* bare TiN(100) surface, Mo(CO)6 adsorbed on a full inhibitor layer of ethanethiol (bound by EtSH → C2H5S* + ½ H2; 5.0 per nm²), less one molecule per cell,, 1.78 nm² cell: rev-vdW-DF2//r²SCAN+rVV10 (remark: not checked against measurements) molecular adsorption energy (negative if bound) -0.41 eV
* amorphous SiO₂ surface bearing 4.1 OH groups per nm², dicarbonyl(methylcyclopentadienyl)(nitrosyl)molybdenum adsorbed on a full inhibitor layer of (dimethylamino)trimethylsilane (bound by SiMe3(NMe2) + H* → SiC3H9* + C2H7N; 2.8 per nm²), less one molecule per cell,, 1.45 nm² cell: HSE06-D3(BJ)//r²SCAN+rVV10 (remark: not checked against measurements; one patch of a glass that a learned potential made; the slab has a lower form) molecular adsorption energy (negative if bound) -0.80 eV
* amorphous Al₂O₃ surface bearing 7.2 OH groups per nm², Mo(CO)6 adsorbed on a full inhibitor layer of trimethoxy(phenyl)silane (bound by SiPh(OMe)3 + H* → SiC8H11O2* + CH4O; 1.8 per nm²), less one molecule per cell,, 1.11 nm² cell: HSE06-D3(BJ)//r²SCAN+rVV10 (remark: not checked against measurements; one patch of a glass that a learned potential made; the slab has a lower form) molecular adsorption energy (negative if bound) -0.86 eV
* bare W(110) surface, (cyclopentadienyl)trimethoxohafnium adsorbed on a full inhibitor layer of butanethiol (bound by BuSH → C4H9S* + ½ H2; 6.1 per nm²), 1.48 nm² cell: r²SCAN+rVV10 (remark: not checked against measurements) molecular adsorption energy (negative if bound) -0.45 eV
* bare Cu(111) surface, bis(cyclopentadienyl)nickel adsorbed on a full inhibitor layer of aniline (bound by aniline → C6H6N* + ½ H2; 5.4 per nm²), 1.48 nm² cell: r²SCAN+rVV10 (remark: not checked against measurements) molecular adsorption energy (negative if bound) -0.41 eV
* amorphous HfO₂ with a surface F density of 6.7 nm⁻², tetrakis(ethylmethylamido)hafnium adsorbed, 1.19 nm² cell: r²SCAN+rVV10 (remark: not checked against measurements; crowded by its periodic images; one patch of a glass that a learned potential made; the slab has a lower form) molecular adsorption energy (negative if bound) -2.87 eV
* bare Ru(0001) surface, TaCl5 adsorbed on a full inhibitor layer of (dimethylamino)trimethylsilane (bound by SiMe3(NMe2) → SiC5H14N* + ½ H2; 1.9 per nm²), 1.57 nm² cell: rev-vdW-DF2//r²SCAN+rVV10 (remark: not checked against measurements; it binds more strongly between the inhibitors; the adsorbed precursor is ionized, so this holds only at about one per cell) molecular adsorption energy (negative if bound) -0.72 eV
* bare C54 TiSi₂(001) surface, tris(acetylacetonato)ruthenium adsorbed, 1.57 nm² cell: optB88-vdW//r²SCAN+rVV10 (remark: not checked against measurements; crowded by its periodic images; the adsorbed molecule has a nearly broken bond; the slab has a lower form) molecular adsorption energy (negative if bound) -6.59 eV
* disordered RuO2 layer on Ru(0001), with 3.8 OH per nm² (a model of ruthenium's native oxide), tetrakis(dimethylamido)hafnium adsorbed on a full inhibitor layer of acetylacetone (enol) (bound by Hacac + OH* → C5H7O2* + H2O; 2.5 per nm²), less one molecule per cell,, 1.57 nm² cell: rev-vdW-DF2//r²SCAN+rVV10 (remark: not checked against measurements; its electronic state is in doubt; one patch of a glass that a learned potential made) molecular adsorption energy (negative if bound) -1.32 eV
* wurtzite CoO(0001) with 5.7 bridging OH per nm² (a model of cobalt's native oxide), MoO2Br2 adsorbed, 1.40 nm² cell: HSE06-D3(BJ)//r²SCAN+rVV10 (remark: not checked against measurements; includes a rearrangement of the surface) molecular adsorption energy (negative if bound) -3.30 eV